First-principles data

formula; system; method; remark; result
free-standing rutile (P42/mnm) SnO₂(110) slab with 4 cation layers; 2×1 cell, 1 × (3 O replaced by 2 N) on each face per 43 Å² cell; one-shot HSE06 on r2SCAN+rVV10 orbitals and geometries; "not checked against measurements; the k-mesh can miss a band edge"; electron affinity (from the bulk band edge, mean of both faces) 5.79 eV
amorphous Ga-Zn oxide (Ga:Zn = 1:1); Ga atom (bonded to 5 O at 1.88 to 2.08 Å), defect-free, quenched sample 6; LAK on r2SCAN geometries; "such values missed their lab check; a learned potential made the glass"; quadrupole coupling C_Q of ⁷¹Ga -12.9 MHz
gaseous Cu(N2); name: (dinitrogen)copper; binary-encounter-Bethe (BEB) theory on G0W0 levels//ωB97X-D3(BJ); not checked against measurements; "total electron-impact ionization cross section at 50 eV 7.01 Å²; total electron-impact ionization cross section at 70 eV 7.53 Å²; total electron-impact ionization cross section at 100 eV 7.62 Å²; total electron-impact ionization cross section at 200 eV 6.78 Å²; total electron-impact ionization cross section at 500 eV 4.62 Å²; total electron-impact ionization cross section at 1000 eV 3.03 Å²"
amorphous In-Ga-Zn-O (In:Ga:Zn = 2:1:3); "In atom (bonded to 5 O and 1 H; to 6 O without the defect; 2.03 Å from the defect) at an O vacancy holding one H (charge +1; as H on metal; the missing O was bonded to 2 In and 1 Ga; nearest metals In at 2.1 Å, In at 2.3 Å, Ga at 2.7 Å, Zn at 3.0 Å and Ga at 3.2 Å)"; DFT (r2SCAN); "not checked against measurements; a learned potential made the glass; includes a lasting rearrangement of the glass; without the cell's charged background, about 0.2 eV higher per unit of positive charge; with the core hole its sign may differ"; "initial-state In 1s binding-energy shift (relative to its element's mean in the defect-free film) 0.22 eV; initial-state In 1s binding-energy shift (relative to the same atom without the defect) 0.29 eV"